Simulation summary

compound & system & theory & remark & result \\
\hline
α-cristobalite SiO2(101) with 4.9 single silanols per nm² & C atom (in C7H5O2Ru; bonded to H, 2 C and Ru; one of 5 alike) of the adsorbed product of the step O-H* + RuCpEt(CO)2 → O-Ru(C5H5)(CO)2* + C2H6, coverage 0.61 per nm² & r2SCAN ΔSCF on r2SCAN+rVV10 geometries & not checked against measurements; the product may have lower forms & core-level C 1s binding-energy shift (relative to C bonded to H, 2 C and Ru in gaseous RuCpEt(CO)2) 0.69 eV; initial-state part of the C 1s shift (relative to C bonded to H, 2 C and Ru in gaseous RuCpEt(CO)2) 1.25 eV; final-state (screening) part of the C 1s shift (relative to C bonded to H, 2 C and Ru in gaseous RuCpEt(CO)2) -0.56 eV \\
OH-terminated amorphous InGaZnO4 (6.9 OH nm⁻²) & C atom (bonded to 2 H, C and In; one of 3 alike) of intact adsorbed InEt3, surface coverage 0.86 nm⁻² & HSE06 ΔSCF on r2SCAN+rVV10 geometries & not checked against measurements; one small patch, and a learned potential made the glass; the surface is metastable, as it has a lower form & core-level C 1s binding-energy shift (relative to C bonded to 2 H, C and In in gaseous InEt3) -1.12 eV \\
OH-terminated amorphous Al2O3 (7.2 OH nm⁻²) & C atom (bonded to 3 H and C; one of 3 alike) of intact adsorbed AlEt3, surface coverage 0.90 nm⁻² & HSE06 ΔSCF on r2SCAN+rVV10 geometries & not checked against measurements; one small patch, and a learned potential made the glass; the surface is metastable, as it has a lower form & shift in carbon 1s binding energy from that of carbon bonded to 3 H and one C in the gas-phase AlEt3 monomer -1.34 eV \\
bare Ru(0001) slab & C atom (in C2H6Al; bonded to 3 H and Al, and to Ru of the surface) of the adsorbed product of the step AlMe3 → AlMe2* + Me*, surface coverage 0.99 nm⁻² & r2SCAN ΔSCF on r2SCAN+rVV10 geometries & not checked against measurements; the product may have lower forms & C 1s core-level shift with respect to C bound to 3 H and Al in gaseous TMA, after addition of the adsorbate-free surface work function -0.84 eV; initial-state part of the C 1s shift (relative to C bonded to 3 H and Al in gaseous AlMe3, after adding the adsorbate-free surface's work function) 2.23 eV; final-state (screening) part of the C 1s shift (relative to C bonded to 3 H and Al in gaseous AlMe3, after adding the adsorbate-free surface's work function) -3.07 eV \\
β-Si3N4(0001) with 6.0 NH2 and 6.0 NH per nm² & C atom (in C8H8O2Ru; bonded to H, 2 C and Ru; C-C 1.43 to 1.51 Å, C-Ru 2.23 Å; one of 2 alike) of the adsorbed product of the step Ru(chd)(CO)3 → Ru(chd)(CO)2* + CO (chd = 1,3-cyclohexadiene), coverage 0.67 per nm² & r2SCAN ΔSCF on r2SCAN+rVV10 geometries & not checked against measurements; the product may have lower forms & core-level C 1s binding-energy shift (relative to C bonded to H, 2 C and Ru in gaseous Ru(chd)(CO)3, 1.43, 1.51 and 2.22 Å from its heavy neighbours) -2.16 eV; initial-state part of the C 1s shift (relative to C bonded to H, 2 C and Ru in gaseous Ru(chd)(CO)3, 1.43, 1.51 and 2.22 Å from its heavy neighbours) -1.33 eV; final-state (screening) part of the C 1s shift (relative to C bonded to H, 2 C and Ru in gaseous Ru(chd)(CO)3, 1.43, 1.51 and 2.22 Å from its heavy neighbours) -0.83 eV \\
bare Mo(110) slab & C atom (bonded to 3 H and C) of intact adsorbed EtSH, surface coverage 0.89 nm⁻² & RPBE ΔSCF on r2SCAN+rVV10 geometries & not checked against measurements; at best metastable, as a reacted form is lower; the hole is probably overscreened in this small cell; a charge-transfer final state, so the main line may lie higher & core-level C 1s binding-energy shift (relative to C bonded to 3 H and C in gaseous EtSH, after adding the adsorbate-free surface's work function) -1.02 eV \\
OH-terminated amorphous HfO2 (6.7 OH nm⁻²) & C atom (bonded to 3 H and C; one of 2 alike) of intact adsorbed acetone, surface coverage 0.84 nm⁻² & HSE06 ΔSCF on r2SCAN+rVV10 geometries & not checked against measurements; one small patch, and a learned potential made the glass; a bond of the surface opens & core-level C 1s binding-energy shift (relative to C bonded to 3 H and C in gaseous acetone) -1.89 eV \\
clean TiN(100) & C atom (in C5H5Ru; bonded to H, 2 C and Ru; one of 5 alike) of the adsorbed product of the step RuCp2 → Ru(C5H5)* + C5H5*, surface coverage 0.86 nm⁻² & RPBE ΔSCF on r2SCAN+rVV10 geometries & not checked against measurements; the product may have lower forms & C 1s core-electron binding energy shift (ΔCEBE) from C attached to H, 2 C and Ru in an isolated RuCp2 molecule after adding the work function of the surface without adsorbate -2.62 eV \\